Relaxed structures from a DFT study of the etch step (*N)2(*NH)SiF + COF2(g) → (*N)2SiF2 + *NH(COF) (COF2 breaking the Si-N back bond (to *NH)) on β-Si3N4(0001) with 6.0 F and 6.0 NH per nm²

They can include metastable forms, forms that only their symmetry keeps from distorting, and reference structures, such as a clean host or a free molecule. Many lattices were held, and may come from another functional. Learned potentials proposed many of the starting structures, and made any amorphous part.

A slab (1 C, 11 F, 27 H, 60 N, 1 O and 45 Si atoms), relaxed in r2SCAN+rVV10 with the first 60 atoms held:
145
Lattice="13.1581 0 0 -6.5791 11.3953 0 0 0 25" pbc="T T F"
H 10.907 0.976 6
H 6.859 1.361 6
H 1.971 1.461 6
H 4.328 4.775 6
H 0.28 5.159 6
H 8.55 5.26 6
H -2.251 8.573 6
H 6.859 8.958 6
H 1.971 9.058 6
H 4.546 1.866 6.36
H -0.657 2.727 6.36
H 9.269 3.005 6.359
H -2.033 5.664 6.36
H 5.922 6.525 6.36
H 2.689 6.803 6.359
H 4.546 9.463 6.36
H -0.657 10.323 6.36
H -3.89 10.602 6.359
N 8.772 0 7.197
Si 10.487 0.212 7.197
Si 7.731 1.379 7.197
Si 1.52 2.207 7.197
N -0.203 2.392 7.197
N 4.609 2.426 7.197
N 8.752 2.779 7.197
N 2.193 3.798 7.197
Si 3.908 4.011 7.197
Si 1.152 5.177 7.197
Si 8.099 6.006 7.197
N -1.97 6.225 7.197
N 6.376 6.191 7.197
N 2.173 6.577 7.197
N -4.386 7.597 7.197
Si -2.672 7.809 7.197
Si 7.731 8.975 7.197
Si 1.52 9.804 7.197
N -0.203 9.989 7.197
N 4.609 10.023 7.197
N -4.406 10.375 7.197
N 4.386 0 8.649
N 10.985 1.02 8.649
N 1.97 1.372 8.649
N 6.783 1.406 8.649
Si 5.059 1.591 8.649
Si -1.152 2.42 8.649
Si 9.251 3.586 8.649
N -2.193 3.799 8.649
N 4.406 4.818 8.649
N 0.203 5.205 8.649
N 8.549 5.171 8.649
Si -1.52 5.389 8.649
Si 5.427 6.218 8.649
Si 2.672 7.384 8.649
N 4.386 7.597 8.649
N -2.173 8.617 8.649
N 1.97 8.969 8.649
N 6.782 9.003 8.649
Si 5.059 9.188 8.649
Si -1.152 10.017 8.649
Si -3.908 11.183 8.649
N 8.772 0 10.104
Si 10.488 0.202 10.09
Si 7.739 1.385 10.091
Si 1.51 2.211 10.091
N -0.218 2.385 10.102
N 4.621 2.416 10.103
N 8.756 2.794 10.104
N 2.193 3.799 10.103
Si 3.909 4.001 10.092
Si 1.16 5.185 10.091
Si 8.089 6.01 10.091
N -1.957 6.215 10.103
N 6.361 6.183 10.103
N 2.176 6.593 10.104
N -4.385 7.596 10.1
Si -2.67 7.799 10.092
Si 7.739 8.981 10.091
Si 1.51 9.808 10.092
N -0.218 9.984 10.104
N 4.622 10.013 10.104
N -4.404 10.391 10.105
N 10.949 1.032 11.534
N 1.993 1.399 11.534
N 6.791 1.37 11.534
N 4.37 4.828 11.534
N 0.214 5.172 11.535
N 8.577 5.197 11.533
N -2.21 8.628 11.535
N 1.997 8.997 11.536
N 6.792 8.96 11.531
Si 5.075 1.589 11.57
Si -1.16 2.408 11.568
Si 9.245 3.602 11.569
Si -1.502 5.389 11.569
Si 5.419 6.204 11.57
Si 2.666 7.402 11.57
Si 5.078 9.185 11.57
Si -1.164 10.005 11.57
Si -3.918 11.197 11.574
N 4.383 0.001 11.673
N -2.191 3.799 11.673
N 4.387 7.596 11.671
N -0.139 2.357 12.943
N 4.613 2.502 12.943
N 8.687 2.744 12.942
N 6.441 6.145 12.943
N -1.964 6.301 12.943
N 2.106 6.548 12.946
N -0.142 9.95 12.944
N 4.619 10.101 12.944
N -4.484 10.343 12.946
Si 10.463 0.228 12.973
Si 7.726 1.351 12.978
Si 1.549 2.222 12.977
Si 3.887 4.03 12.979
Si 1.149 5.153 12.978
Si 8.128 6.016 12.978
Si -2.693 7.829 12.979
Si 7.723 8.943 12.978
Si 1.544 9.815 12.98
N 8.772 0 13.129
N 2.194 3.803 13.13
N -4.384 7.596 13.125
H 4.629 1.975 13.809
H -0.588 2.685 13.791
H 9.103 3.05 13.814
H -1.934 5.78 13.812
H 5.976 6.389 13.81
H 2.55 6.83 13.812
H 4.687 9.594 13.82
H -0.611 10.176 13.814
H -4.104 10.667 13.828
F 2.07 1.406 14.245
F 6.753 8.891 14.241
F 10.919 1.072 14.257
F 6.77 1.329 14.255
F 4.345 4.871 14.256
F 0.186 5.119 14.253
F 8.633 5.197 14.253
F -2.232 8.668 14.256
F 2.042 8.999 14.258
O 6.579 11.309 15.979
F -0.237 2.126 16.066
C 12.589 0.873 16.338
F 11.521 0.909 17.104

A slab (1 C, 11 F, 27 H, 60 N, 1 O and 45 Si atoms), relaxed in r2SCAN+rVV10 with the first 60 atoms held:
145
Lattice="13.1581 0 0 -6.5791 11.3953 0 0 0 25" pbc="T T F"
H 10.907 0.976 6
H 6.859 1.361 6
H 1.971 1.461 6
H 4.328 4.775 6
H 0.28 5.159 6
H 8.55 5.26 6
H -2.251 8.573 6
H 6.859 8.958 6
H 1.971 9.058 6
H 4.546 1.866 6.36
H -0.657 2.727 6.36
H 9.269 3.005 6.359
H -2.033 5.664 6.36
H 5.922 6.525 6.36
H 2.689 6.803 6.359
H 4.546 9.463 6.36
H -0.657 10.323 6.36
H -3.89 10.602 6.359
N 8.772 0 7.197
Si 10.487 0.212 7.197
Si 7.731 1.379 7.197
Si 1.52 2.207 7.197
N -0.203 2.392 7.197
N 4.609 2.426 7.197
N 8.752 2.779 7.197
N 2.193 3.798 7.197
Si 3.908 4.011 7.197
Si 1.152 5.177 7.197
Si 8.099 6.006 7.197
N -1.97 6.225 7.197
N 6.376 6.191 7.197
N 2.173 6.577 7.197
N -4.386 7.597 7.197
Si -2.672 7.809 7.197
Si 7.731 8.975 7.197
Si 1.52 9.804 7.197
N -0.203 9.989 7.197
N 4.609 10.023 7.197
N -4.406 10.375 7.197
N 4.386 0 8.649
N 10.985 1.02 8.649
N 1.97 1.372 8.649
N 6.783 1.406 8.649
Si 5.059 1.591 8.649
Si -1.152 2.42 8.649
Si 9.251 3.586 8.649
N -2.193 3.799 8.649
N 4.406 4.818 8.649
N 0.203 5.205 8.649
N 8.549 5.171 8.649
Si -1.52 5.389 8.649
Si 5.427 6.218 8.649
Si 2.672 7.384 8.649
N 4.386 7.597 8.649
N -2.173 8.617 8.649
N 1.97 8.969 8.649
N 6.782 9.003 8.649
Si 5.059 9.188 8.649
Si -1.152 10.017 8.649
Si -3.908 11.183 8.649
Si 10.49 0.189 10.081
Si 7.745 1.372 10.079
Si 1.509 2.188 10.15
N -0.232 2.37 10.137
N 4.613 2.424 10.092
N 8.768 2.78 10.099
N 2.192 3.78 10.09
Si 3.903 4.005 10.078
Si 1.166 5.163 10.083
Si 8.099 6.016 10.086
N -1.951 6.209 10.11
N 6.379 6.207 10.084
N 2.172 6.58 10.097
N -4.384 7.602 10.1
Si -2.67 7.799 10.092
Si 7.74 8.994 10.094
Si 1.498 9.802 10.09
N -0.226 9.986 10.104
N 4.626 10.013 10.103
N -4.415 10.411 10.114
N 2.201 11.385 10.089
N 6.785 1.341 11.498
Si 5.084 1.606 11.549
N 4.388 4.88 11.474
N 0.227 5.115 11.541
N 8.579 5.183 11.523
Si 5.437 6.236 11.536
N -2.221 8.624 11.529
N 1.961 8.968 11.523
N 6.786 8.964 11.534
N 4.373 0.026 11.648
N 10.949 0.992 11.559
N 1.925 1.4 11.642
Si -1.206 2.373 11.57
Si 9.232 3.588 11.57
Si -1.49 5.385 11.574
Si 2.671 7.398 11.552
N 4.388 7.606 11.648
Si 5.075 9.188 11.571
Si -1.197 10.016 11.56
Si -3.934 11.21 11.607
N 10.969 3.786 11.697
Si 10.341 0.161 12.948
N 4.8 2.62 12.899
N 8.661 2.713 12.924
Si 3.987 4.095 12.93
Si 1.23 5.137 12.943
N 6.441 6.152 12.92
N -1.942 6.301 12.943
N 2.12 6.562 12.939
N -0.21 9.904 12.947
N 4.544 10.065 12.942
N -4.429 10.254 12.935
Si 7.684 1.328 12.951
N 2.309 3.824 13.016
Si 8.123 5.989 12.974
Si -2.698 7.822 12.976
Si 7.725 8.907 12.976
Si 1.466 9.759 12.965
N 2.092 11.337 13.043
N -0.233 2.398 13.143
N 8.774 7.558 13.128
Si 1.882 2.183 13.267
H -0.404 3.327 13.536
H 4.862 2.123 13.78
H 9.085 2.99 13.802
H -1.911 5.793 13.821
H 5.977 6.413 13.782
H 2.568 6.84 13.804
H 4.659 9.577 13.823
H -0.678 10.124 13.818
H -4.019 10.552 13.811
F 2.969 1.115 13.863
F 10.558 1.061 14.242
F 6.755 1.299 14.247
F 4.384 4.944 14.221
F 0.245 5.032 14.206
F 8.612 5.149 14.239
F 6.74 8.861 14.229
O -0.116 0.373 14.287
C -0.41 1.52 14.272
F -2.25 8.637 14.271
F 1.976 8.978 14.257
F 1.477 2.425 14.86
F -0.867 2.199 15.32

A slab (1 C, 11 F, 27 H, 60 N, 1 O and 45 Si atoms), relaxed in r2SCAN+rVV10 with the first 60 atoms held:
145
Lattice="13.1581 0 0 -6.5791 11.3953 0 0 0 25" pbc="T T F"
H 10.907 0.976 6
H 6.859 1.361 6
H 1.971 1.461 6
H 4.328 4.775 6
H 0.28 5.159 6
H 8.55 5.26 6
H -2.251 8.573 6
H 6.859 8.958 6
H 1.971 9.058 6
H 4.546 1.866 6.36
H -0.657 2.727 6.36
H 9.269 3.005 6.359
H -2.033 5.664 6.36
H 5.922 6.525 6.36
H 2.689 6.803 6.359
H 4.546 9.463 6.36
H -0.657 10.323 6.36
H -3.89 10.602 6.359
N 8.772 0 7.197
Si 10.487 0.212 7.197
Si 7.731 1.379 7.197
Si 1.52 2.207 7.197
N -0.203 2.392 7.197
N 4.609 2.426 7.197
N 8.752 2.779 7.197
N 2.193 3.798 7.197
Si 3.908 4.011 7.197
Si 1.152 5.177 7.197
Si 8.099 6.006 7.197
N -1.97 6.225 7.197
N 6.376 6.191 7.197
N 2.173 6.577 7.197
N -4.386 7.597 7.197
Si -2.672 7.809 7.197
Si 7.731 8.975 7.197
Si 1.52 9.804 7.197
N -0.203 9.989 7.197
N 4.609 10.023 7.197
N -4.406 10.375 7.197
N 4.386 0 8.649
N 10.985 1.02 8.649
N 1.97 1.372 8.649
N 6.783 1.406 8.649
Si 5.059 1.591 8.649
Si -1.152 2.42 8.649
Si 9.251 3.586 8.649
N -2.193 3.799 8.649
N 4.406 4.818 8.649
N 0.203 5.205 8.649
N 8.549 5.171 8.649
Si -1.52 5.389 8.649
Si 5.427 6.218 8.649
Si 2.672 7.384 8.649
N 4.386 7.597 8.649
N -2.173 8.617 8.649
N 1.97 8.969 8.649
N 6.782 9.003 8.649
Si 5.059 9.188 8.649
Si -1.152 10.017 8.649
Si -3.908 11.183 8.649
N 8.759 0.001 10.109
Si 10.479 0.201 10.091
Si 7.728 1.387 10.089
N 4.603 2.423 10.087
N 8.753 2.784 10.094
N 2.2 3.782 10.106
Si 3.905 4.011 10.072
Si 1.162 5.16 10.088
Si 8.103 6.018 10.083
N -1.953 6.215 10.101
N 6.389 6.225 10.07
N 2.175 6.576 10.099
N -4.381 7.603 10.105
Si -2.667 7.797 10.089
Si 7.73 8.983 10.091
Si 1.503 9.801 10.092
N -0.219 9.979 10.1
N 4.609 10.017 10.099
N -4.427 10.401 10.1
Si 1.528 2.181 10.187
N -0.219 2.348 10.151
N 6.754 1.42 11.528
Si 5.042 1.562 11.514
N 4.455 4.884 11.455
N 0.218 5.111 11.536
N 8.552 5.177 11.522
Si 5.458 6.276 11.52
N -2.207 8.602 11.532
N 6.765 8.942 11.522
N 1.958 8.972 11.534
N 10.928 1.002 11.564
Si -1.219 2.392 11.586
Si 9.232 3.595 11.555
N 10.948 3.807 11.625
Si -1.495 5.385 11.561
Si 2.659 7.393 11.561
N 4.377 7.609 11.639
Si 5.055 9.195 11.569
Si -1.179 9.982 11.555
Si -3.919 11.151 11.589
N -2.192 11.376 11.594
N 2.061 1.394 11.679
N 4.465 2.521 12.914
N 8.688 2.72 12.925
Si 3.969 4.21 12.912
Si 1.212 5.088 12.948
N 6.439 6.18 12.916
N -1.949 6.286 12.94
N 2.124 6.523 12.931
N -0.201 9.924 12.949
N 4.508 10.052 12.94
N -4.403 10.177 12.892
Si 10.363 0.179 12.98
Si 7.695 1.35 12.961
N 2.343 3.835 12.995
Si 8.118 5.976 12.978
Si -2.702 7.81 12.982
Si 7.713 8.874 12.959
Si 1.477 9.777 12.976
N 8.772 7.535 13.134
N 2.093 11.361 13.076
N -0.491 2.49 13.18
Si 2.548 2.093 13.256
H 4.984 2.213 13.74
H -0.729 3.35 13.659
H 9.163 2.967 13.787
H -1.891 5.784 13.819
H 5.992 6.519 13.76
H 2.445 6.891 13.82
H 4.728 9.613 13.828
H -0.685 10.14 13.813
H -4.069 10.531 13.78
O 0.019 0.365 13.889
F 3.263 0.746 13.936
C -0.283 1.501 14.098
F 6.7 1.398 14.215
F 4.509 4.901 14.232
F 0.265 5.047 14.236
F 8.581 5.126 14.244
F 6.728 8.847 14.213
F 10.608 0.997 14.322
F -2.237 8.616 14.274
F 1.969 8.973 14.262
F 1.814 2.247 14.697
F -0.502 1.96 15.344

A slab (1 C, 11 F, 27 H, 60 N, 1 O and 45 Si atoms), relaxed in r2SCAN+rVV10 with the first 60 atoms held:
145
Lattice="13.1581 0 0 -6.5791 11.3953 0 0 0 25" pbc="T T F"
H 10.907 0.976 6
H 6.859 1.361 6
H 1.971 1.461 6
H 4.328 4.775 6
H 0.28 5.159 6
H 8.55 5.26 6
H -2.251 8.573 6
H 6.859 8.958 6
H 1.971 9.058 6
H 4.546 1.866 6.36
H -0.657 2.727 6.36
H 9.269 3.005 6.359
H -2.033 5.664 6.36
H 5.922 6.525 6.36
H 2.689 6.803 6.359
H 4.546 9.463 6.36
H -0.657 10.323 6.36
H -3.89 10.602 6.359
N 8.772 0 7.197
Si 10.487 0.212 7.197
Si 7.731 1.379 7.197
Si 1.52 2.207 7.197
N -0.203 2.392 7.197
N 4.609 2.426 7.197
N 8.752 2.779 7.197
N 2.193 3.798 7.197
Si 3.908 4.011 7.197
Si 1.152 5.177 7.197
Si 8.099 6.006 7.197
N -1.97 6.225 7.197
N 6.376 6.191 7.197
N 2.173 6.577 7.197
N -4.386 7.597 7.197
Si -2.672 7.809 7.197
Si 7.731 8.975 7.197
Si 1.52 9.804 7.197
N -0.203 9.989 7.197
N 4.609 10.023 7.197
N -4.406 10.375 7.197
N 4.386 0 8.649
N 10.985 1.02 8.649
N 1.97 1.372 8.649
N 6.783 1.406 8.649
Si 5.059 1.591 8.649
Si -1.152 2.42 8.649
Si 9.251 3.586 8.649
N -2.193 3.799 8.649
N 4.406 4.818 8.649
N 0.203 5.205 8.649
N 8.549 5.171 8.649
Si -1.52 5.389 8.649
Si 5.427 6.218 8.649
Si 2.672 7.384 8.649
N 4.386 7.597 8.649
N -2.173 8.617 8.649
N 1.97 8.969 8.649
N 6.782 9.003 8.649
Si 5.059 9.188 8.649
Si -1.152 10.017 8.649
Si -3.908 11.183 8.649
N 8.771 0.001 10.103
Si 10.488 0.203 10.092
Si 7.739 1.387 10.093
Si 1.51 2.21 10.092
N -0.218 2.386 10.103
N 4.621 2.415 10.104
N 8.754 2.795 10.103
N 2.191 3.799 10.104
Si 3.908 3.999 10.091
Si 1.158 5.185 10.092
Si 8.089 6.009 10.093
N -1.956 6.214 10.102
N 6.361 6.185 10.102
N 2.175 6.593 10.102
N -4.384 7.596 10.104
Si -2.668 7.797 10.093
Si 7.741 8.982 10.091
Si 1.509 9.809 10.091
N -0.219 9.984 10.104
N 4.622 10.014 10.102
N -4.402 10.391 10.104
N 10.95 1.026 11.537
N 1.995 1.4 11.538
N 6.796 1.378 11.54
N 4.368 4.825 11.535
N 0.213 5.177 11.54
N 8.566 5.195 11.538
N -2.2 8.615 11.541
N 1.994 8.997 11.535
N 6.794 8.969 11.534
Si 5.079 1.588 11.571
Si -1.166 2.406 11.567
Si 9.243 3.602 11.571
Si -1.507 5.385 11.569
Si 5.413 6.204 11.565
Si 2.668 7.406 11.563
Si 5.079 9.185 11.565
Si -1.162 10 11.572
Si -3.913 11.2 11.571
N 10.963 3.798 11.659
N 4.387 7.598 11.659
N -2.191 11.394 11.672
N -0.148 2.356 12.942
N 4.609 2.498 12.944
N 8.704 2.743 12.95
N 6.428 6.158 12.941
N -1.986 6.278 12.949
N 2.123 6.546 12.938
N -0.141 9.949 12.946
N 4.61 10.088 12.939
N -4.47 10.341 12.945
Si 10.467 0.222 12.98
Si 7.735 1.357 12.983
Si 1.537 2.22 12.981
Si 3.884 4.026 12.979
Si 1.159 5.16 12.975
Si 8.112 6.017 12.981
Si -2.696 7.815 12.982
Si 7.728 8.948 12.979
Si 1.546 9.816 12.98
N 8.774 0 13.134
N 2.19 3.8 13.132
N 8.768 7.595 13.132
H 4.648 1.979 13.814
H -0.642 2.539 13.808
H 9.191 3.004 13.802
H -2.108 5.696 13.773
H 5.959 6.389 13.809
H 2.557 6.837 13.806
H 4.649 9.568 13.808
H -0.607 10.192 13.813
H -4.03 10.626 13.812
F 10.939 1.039 14.266
F 6.772 1.33 14.257
F 2.028 1.405 14.263
F 4.342 4.865 14.258
F 0.233 5.177 14.281
F 8.59 5.205 14.264
F -2.234 8.659 14.256
F 6.768 8.928 14.256
F 2.045 8.995 14.256
O -2.123 3.875 15.168
C -1.298 4.027 15.995
F -0.337 3.177 16.278
F -1.189 5.056 16.795

A slab (1 C, 11 F, 27 H, 60 N, 1 O and 45 Si atoms), relaxed in r2SCAN+rVV10 with the first 60 atoms held:
145
Lattice="13.1581 0 0 -6.5791 11.3953 0 0 0 25" pbc="T T F"
H 10.907 0.976 6
H 6.859 1.361 6
H 1.971 1.461 6
H 4.328 4.775 6
H 0.28 5.159 6
H 8.55 5.26 6
H -2.251 8.573 6
H 6.859 8.958 6
H 1.971 9.058 6
H 4.546 1.866 6.36
H -0.657 2.727 6.36
H 9.269 3.005 6.359
H -2.033 5.664 6.36
H 5.922 6.525 6.36
H 2.689 6.803 6.359
H 4.546 9.463 6.36
H -0.657 10.323 6.36
H -3.89 10.602 6.359
N 8.772 0 7.197
Si 10.487 0.212 7.197
Si 7.731 1.379 7.197
Si 1.52 2.207 7.197
N -0.203 2.392 7.197
N 4.609 2.426 7.197
N 8.752 2.779 7.197
N 2.193 3.798 7.197
Si 3.908 4.011 7.197
Si 1.152 5.177 7.197
Si 8.099 6.006 7.197
N -1.97 6.225 7.197
N 6.376 6.191 7.197
N 2.173 6.577 7.197
N -4.386 7.597 7.197
Si -2.672 7.809 7.197
Si 7.731 8.975 7.197
Si 1.52 9.804 7.197
N -0.203 9.989 7.197
N 4.609 10.023 7.197
N -4.406 10.375 7.197
N 4.386 0 8.649
N 10.985 1.02 8.649
N 1.97 1.372 8.649
N 6.783 1.406 8.649
Si 5.059 1.591 8.649
Si -1.152 2.42 8.649
Si 9.251 3.586 8.649
N -2.193 3.799 8.649
N 4.406 4.818 8.649
N 0.203 5.205 8.649
N 8.549 5.171 8.649
Si -1.52 5.389 8.649
Si 5.427 6.218 8.649
Si 2.672 7.384 8.649
N 4.386 7.597 8.649
N -2.173 8.617 8.649
N 1.97 8.969 8.649
N 6.782 9.003 8.649
Si 5.059 9.188 8.649
Si -1.152 10.017 8.649
Si -3.908 11.183 8.649
N 8.772 0 10.102
Si 10.488 0.202 10.091
Si 7.739 1.385 10.091
Si 1.509 2.211 10.09
N -0.219 2.385 10.104
N 4.621 2.416 10.103
N 8.755 2.794 10.103
N 2.193 3.798 10.102
Si 3.909 4.001 10.091
Si 1.16 5.184 10.092
Si 8.089 6.009 10.092
N -1.958 6.214 10.104
N 6.361 6.185 10.103
N 2.177 6.592 10.103
N -4.386 7.597 10.103
Si -2.67 7.798 10.091
Si 7.739 8.982 10.092
Si 1.51 9.808 10.092
N -0.219 9.983 10.104
N 4.622 10.013 10.104
N -4.404 10.392 10.104
N 10.948 1.029 11.534
N 1.999 1.399 11.533
N 6.792 1.371 11.535
N 4.369 4.829 11.534
N 0.214 5.17 11.536
N 8.574 5.196 11.535
N -2.21 8.625 11.535
N 1.995 8.995 11.535
N 6.793 8.97 11.536
Si 5.076 1.589 11.569
Si -1.162 2.405 11.573
Si 9.244 3.601 11.57
Si -1.502 5.386 11.57
Si 5.417 6.205 11.569
Si 2.666 7.401 11.569
Si 5.077 9.187 11.57
Si -1.163 10.002 11.569
Si -3.914 11.198 11.57
N 4.386 -0.001 11.673
N -2.193 3.797 11.671
N 4.387 7.598 11.671
N -0.14 2.348 12.945
N 4.614 2.503 12.942
N 8.686 2.744 12.944
N 6.438 6.151 12.943
N -1.966 6.297 12.945
N 2.111 6.544 12.943
N -0.143 9.945 12.944
N 4.613 10.099 12.945
N -4.472 10.342 12.945
Si 10.46 0.23 12.977
Si 7.727 1.35 12.978
Si 1.545 2.225 12.971
Si 3.886 4.03 12.979
Si 1.148 5.153 12.982
Si 8.125 6.015 12.98
Si -2.693 7.823 12.979
Si 7.727 8.946 12.979
Si 1.543 9.813 12.979
N 2.194 3.801 13.13
N -4.386 7.596 13.131
N 2.189 11.393 13.128
H 4.671 1.989 13.814
H -0.593 2.584 13.824
H 9.137 3.02 13.809
H -1.928 5.776 13.814
H 5.97 6.384 13.811
H 2.542 6.836 13.812
H 4.641 9.577 13.813
H -0.61 10.18 13.813
H -3.999 10.599 13.805
F 2.06 1.402 14.249
F 10.907 1.078 14.251
F 6.766 1.326 14.254
F 4.347 4.868 14.257
F 0.192 5.137 14.257
F 8.621 5.198 14.257
F -2.237 8.669 14.255
F 6.769 8.921 14.256
F 2.043 8.997 14.256
F 0.016 0.11 15.74
O -0.131 2.309 16.039
C 0.348 1.261 16.279
F 1.305 1.037 17.152

A slab (1 C, 11 F, 27 H, 60 N, 1 O and 45 Si atoms), relaxed in r2SCAN+rVV10 with the first 60 atoms held:
145
Lattice="13.1581 0 0 -6.5791 11.3953 0 0 0 25" pbc="T T F"
H 10.907 0.976 6
H 6.859 1.361 6
H 1.971 1.461 6
H 4.328 4.775 6
H 0.28 5.159 6
H 8.55 5.26 6
H -2.251 8.573 6
H 6.859 8.958 6
H 1.971 9.058 6
H 4.546 1.866 6.36
H -0.657 2.727 6.36
H 9.269 3.005 6.359
H -2.033 5.664 6.36
H 5.922 6.525 6.36
H 2.689 6.803 6.359
H 4.546 9.463 6.36
H -0.657 10.323 6.36
H -3.89 10.602 6.359
N 8.772 0 7.197
Si 10.487 0.212 7.197
Si 7.731 1.379 7.197
Si 1.52 2.207 7.197
N -0.203 2.392 7.197
N 4.609 2.426 7.197
N 8.752 2.779 7.197
N 2.193 3.798 7.197
Si 3.908 4.011 7.197
Si 1.152 5.177 7.197
Si 8.099 6.006 7.197
N -1.97 6.225 7.197
N 6.376 6.191 7.197
N 2.173 6.577 7.197
N -4.386 7.597 7.197
Si -2.672 7.809 7.197
Si 7.731 8.975 7.197
Si 1.52 9.804 7.197
N -0.203 9.989 7.197
N 4.609 10.023 7.197
N -4.406 10.375 7.197
N 4.386 0 8.649
N 10.985 1.02 8.649
N 1.97 1.372 8.649
N 6.783 1.406 8.649
Si 5.059 1.591 8.649
Si -1.152 2.42 8.649
Si 9.251 3.586 8.649
N -2.193 3.799 8.649
N 4.406 4.818 8.649
N 0.203 5.205 8.649
N 8.549 5.171 8.649
Si -1.52 5.389 8.649
Si 5.427 6.218 8.649
Si 2.672 7.384 8.649
N 4.386 7.597 8.649
N -2.173 8.617 8.649
N 1.97 8.969 8.649
N 6.782 9.003 8.649
Si 5.059 9.188 8.649
Si -1.152 10.017 8.649
Si -3.908 11.183 8.649
N 8.772 0 10.101
Si 10.488 0.202 10.091
Si 7.739 1.385 10.091
Si 1.51 2.211 10.09
N -0.218 2.386 10.103
N 4.62 2.415 10.104
N 8.755 2.793 10.103
N 2.193 3.798 10.103
Si 3.91 4.001 10.092
Si 1.16 5.184 10.092
Si 8.089 6.01 10.091
N -1.957 6.215 10.104
N 6.361 6.185 10.103
N 2.177 6.593 10.104
N -4.385 7.597 10.102
Si -2.669 7.799 10.092
Si 7.739 8.982 10.091
Si 1.51 9.808 10.092
N -0.218 9.983 10.104
N 4.622 10.013 10.105
N -4.404 10.392 10.104
N 10.945 1.032 11.532
N 1.997 1.398 11.535
N 6.792 1.37 11.535
N 4.37 4.828 11.535
N 0.214 5.17 11.536
N 8.575 5.196 11.534
N -2.207 8.625 11.535
N 1.998 8.997 11.536
N 6.794 8.966 11.533
Si 5.076 1.587 11.57
Si -1.164 2.406 11.567
Si 9.243 3.601 11.569
Si -1.502 5.387 11.569
Si 5.418 6.205 11.57
Si 2.668 7.402 11.57
Si 5.078 9.189 11.573
Si -1.161 10.002 11.57
Si -3.915 11.195 11.572
N -2.193 3.799 11.671
N 4.388 7.598 11.672
N -2.194 11.393 11.674
N -0.141 2.353 12.941
N 4.611 2.5 12.943
N 8.684 2.745 12.942
N 6.44 6.147 12.943
N -1.962 6.298 12.945
N 2.109 6.545 12.944
N -0.139 9.949 12.943
N 4.623 10.107 12.946
N -4.477 10.34 12.948
Si 10.466 0.234 12.98
Si 7.728 1.349 12.978
Si 1.544 2.226 12.969
Si 3.887 4.03 12.979
Si 1.149 5.153 12.98
Si 8.127 6.014 12.979
Si -2.691 7.824 12.979
Si 7.726 8.941 12.978
Si 1.548 9.815 12.981
N 8.774 0 13.129
N 2.194 3.801 13.131
N -4.382 7.594 13.129
H 4.663 1.986 13.815
H -0.607 2.605 13.805
H 9.129 3.025 13.809
H -1.936 5.774 13.812
H 5.977 6.404 13.807
H 2.544 6.836 13.813
H 4.728 9.62 13.829
H -0.606 10.18 13.813
H -4.015 10.602 13.811
F 10.913 1.096 14.246
F 6.755 8.887 14.242
F 6.768 1.325 14.254
F 2.041 1.407 14.256
F 4.346 4.867 14.258
F 0.193 5.127 14.258
F 8.629 5.196 14.254
F -2.234 8.669 14.254
F 2.04 8.996 14.259
O 6.582 11.275 15.986
F -0.044 2.101 16.121
C 0.461 0.898 16.342
F 1.556 1.056 17.053
